Mg3Pt (P63cm), r2SCAN structure by GGA-PBEsol -> Fermi velocity averaged over the Fermi surface 6.63 ×10⁵ m/s